Computed values

Task: estimate the r²SCAN result for HfTaMoC3 (P3m1, no. 156) (+1.5% shear deformation between [1-100] and [11-20]).
Answer: mean nearest-neighbour distance 2.216 Å, distance from hafnium to the closest atom in its first coordination shell 2.252 Å and first-shell Hf bond distance (max.) 2.308 Å

Q: What does GGA-PBEsol give for TeGeO4 (Cmmm, no. 65) (fixed TeSiO4 cell)?
A: The mean nearest-neighbour distance is 1.904 Å and the Ge-site bond length averaged over the 6 nearest neighbours is 1.883 Å.

Task: estimate the r²SCAN result for HfZr3CN3 (P3m1) (+0.75% shear strain between [1-100] and [0001]).
Answer: mean nearest-neighbour distance 2.274 Å, distance from zirconium to the closest atom in its first coordination shell 2.276 Å and first-shell Zr bond distance (max.) 2.374 Å

Q: What does PBE+D3(BJ) give for SnPtS4 (P3m1, no. 156) (+1.6% biaxial (0001) strain at constant perpendicular cell length)?
A: The mean nearest-neighbour distance is 2.500 Å, the distance from sulfur to the closest atom in its first coordination shell is 2.416 Å and the first-shell S bond distance (max.) is 2.585 Å.

Task: estimate the GGA-PBE result for Pd3HgCd3Sn (Pm, no. 6) (+2% biaxial (100) strain at constant perpendicular cell length).
Answer: mean nearest-neighbour distance 2.823 Å, distance from palladium to the closest atom in its first coordination shell 2.811 Å and first-shell Pd bond distance (max.) 3.477 Å

Q: What does GGA-PBEsol give for Ba2FeNbO6 (barium ferroniobate) (P4/mmm, no. 123) (+2.4% biaxial (001) strain at constant perpendicular cell length)?
A: The mean nearest-neighbour distance is 2.168 Å, the distance from oxygen to the closest atom in its first coordination shell is 1.955 Å and the first-shell O bond distance (max.) is 2.176 Å.

Task: estimate the GGA-PBEsol result for Pd2Ni2AuIn5 (Pm, no. 6) (+2% biaxial (001) strain at constant perpendicular cell length).
Answer: mean nearest-neighbour distance 2.686 Å, distance from nickel to the closest atom in its first coordination shell 2.632 Å and first-shell Ni bond distance (max.) 3.156 Å

Task: estimate the GGA-PBEsol result for ordered Al0.5Ga0.5VSe4 (C2, no. 5) (+1.5% biaxial (001) strain at constant perpendicular cell length).
Answer: mean nearest-neighbour distance 2.303 Å, distance from selenium to the closest atom in its first coordination shell 2.279 Å and first-shell Se bond distance (max.) 2.432 Å